Simulation summary

crystal; space group; system; functional; remark; result; expt.
NbSi2; P6222; on the lattice of MoSi2; PBEsol; -; "mean distance to the closest neighbouring atom 2.546 Å; Nb-site bond length averaged over the 10 nearest neighbours 2.614 Å"; -
Tl3SbCl6; Fm-3m; at 6 GPa; PBE; doubtful: the gap is so narrow that the bands may be crossed or inverted; calculated minimum direct energy gap 0.250 eV; -
ZnSnSe2; Pm; -; BLYP; -; volume per atom 30.0 A^3/atom; -
YTaN2F2; P-4m2; -; rev-vdW-DF2; -; electron effective mass m* 0.74 m₀; -
Cd2AsI; R3m; -; HSE06; -; calculated band gap Eg 0.55 eV; -
ScAu2; I4/mmm; -; r2SCAN; -; "DOS within ~0.2 eV of EF 0.331 states/eV per atom; mean carrier speed at the Fermi energy 6.111 10⁵ m/s"; -
Mo6C5; C2/m; +0.8% biaxial strain in the (001) plane; PET-MAD-S 1.6 (machine-learned potential); -; volume per atom 11.5 A^3/atom; -
AgCrO2; C2/m; -1.5% biaxial strain in the (010) plane; SevenNet-l3i5 (machine-learned potential); doubtful; "strain-induced change in total energy 4.593 meV/atom; average in-plane normal stress (+ tensile, − compressive) -3.912 GPa"; -
Sr2TiNbO6; P4/mmm; -; revTPSS; doubtful: it includes the strain energy of another functional's geometry; E_f -2.96 eV per atom; -
H2O; P42nm; +3.6% uniaxial strain along [001], other dimensions held; GLLB-SC; -; calculated minimum direct energy gap 9.754 eV; unstrained H2O (ice, P63/mmc): optical gap = 7.4 eV (ultraviolet absorption edge)
α-GaN; -; -1% biaxial strain in the (0001) plane; PBE; -; "ε∞ (isotropic average) 5.703; isotropically averaged refractive index n(λ → ∞) 2.388"; "unstrained GaN (P63mc): electronic permittivity = 5.5; unstrained GaN (wurtzite, P63mc): refractive index = 2.3 (300 K)"
MgFeF5; C2/c; -; PBE+U; -; E_f -3.13 eV per atom; -
Hf3Si3N8; R3; -; MACE-MPA-0+D3(BJ) (machine-learned potential); -; "shear modulus (VRH average) 82.94 GPa; VRH Young's modulus 213.8 GPa; elastic tensor component C11 284.4 GPa; elastic tensor component C12 111.3 GPa; elastic tensor component C13 104.1 GPa; elastic tensor component C33 313.6 GPa"; -
MoSe2; -; 2D sheet; LDA; -; calculated band gap Eg 1.61 eV; -
TiGa; P4/nmm; -; PBEsol; -; volume per atom 15.9 A^3/atom; -
Pt2Pd3Ge2Si3; P3m1; at 2.5 GPa; r2SCAN; -; ΔV/V0 -1.979 %; -